{"compound": "polar orthorhombic (Pca21) Hf0.5Zr0.5O2 with La on 6.25% of the cation sites, compensating vacancies on 1.56% of the O sites and uncompensated vacancies on 1.56% of the O sites", "system": "stress-free, one quasi-random Hf15Zr15La2O62 cell, uniform polarization reversal through the tetragonal structure", "method": "r²SCAN+rVV10", "remark": "not checked against measurements; an electronic state is unsure", "switching barrier [meV per formula unit]": 66.2, "energy of the reversed state relative to the start, with the dopants left in place [meV per formula unit]": 51.2}
{"compound": "Ti-O hydrolysis TS in water, Ti(OH)3-OTi(OH)3 cluster model of TiO2", "system": "6 further explicit waters, in pure water, hydrolysis; at this point: Ti-O breaks", "method": "B3LYP-D4/C-PCM", "Ti-O distance (bond to the leaving group) [Å]": 2.991, "magnitude of the imaginary frequency [cm-1]": 37}
{"compound": "unsaturated bond on a Si atom bonded to three other Si atoms, close to the interface of HfO2 on Si(001)", "system": "0.7 Å into the Si from interface 2, the lower (001) face of Si against HfO2, total charge 0, reaction: Si• + H2O → Si-OH + H", "method": "DFT (r2SCAN)", "remark": "one path at one site in one model; the bonds that change differ from those named; the released atom ends up bonded, not free; only one step of a longer route, starting from an intermediate; not checked against measurements", "reverse barrier [eV]": 1.69}
{"compound": "bulk crystalline SnF4", "space_group": "I4/mmm", "system": "etch reaction SnF4(s) + 2 HBr(g) → SnF2Br2(g) + 2 HF(g)", "method": "HSE06-D3(BJ)//r²SCAN+rVV10", "remark": "only r2SCAN+rVV10 has a lab check's verdict", "overall reaction energy per atom removed [eV]": 0.38}
{"compound": "Ta5N6", "space_group": "P6_3/mcm", "system": "niobium interstitial", "method": "DFT (r2SCAN)", "remark": "not checked against measurements; the ideal crystal is unstable in this method", "solution energy (against bulk Nb) [eV]": 1.43}
{"compound": "Zr_S in free-standing monolayer 2H-WS2", "method": "dielectric-dependent range-separated hybrid r²SCAN", "remark": "such values missed their lab check", "transition level above valence band (+1/0) [eV]": 0.60, "transition level below conduction band (+1/0) [eV]": 2.33, "transition level relative to the vacuum level (+1/0) [eV]": -5.83, "transition level above valence band (0/-1) [eV]": 2.96, "transition level below conduction band (0/-1) [eV]": -0.04, "transition level relative to the vacuum level (0/-1) [eV]": -3.47}
{"compound": "Al at the Σ19 (331)[1-10] symmetric tilt grain boundary in fcc Cu", "system": "GB solute coverage = 0.9 atoms nm⁻²", "method": "DFT (PBEsol)", "remark": "the same calculation in r2SCAN missed its lab check", "segregation energy from its most stable site in bulk Cu (negative if bound) (most stable site) [eV]": -0.14}
{"compound": "β-phase Si3N4 (0001) surface functionalized with OH at 6.0 groups/nm² and NH at 6.0 groups/nm²", "system": "etch step (*N)Si(OH)3 + H2O(g) → *NH + Si(OH)4(g) (H2O breaking the last Si-N back bond, with a neighbouring group of the surface as the proton's relay; once the site has reacted with 2 H2O), A_cell = 1.50 nm²", "method": "rev-vdW-DF2//r²SCAN+rVV10", "remark": "r2SCAN+rVV10 missed its lab check on barriers; the reference surface relaxed to a lower form; the surface is metastable, as it has a lower form", "activation barrier (from the adsorbed state) [eV]": 1.65, "transition-state energy (relative to the separated reactants) [eV]": 1.02, "reverse barrier (from the adsorbed products) [eV]": 1.71}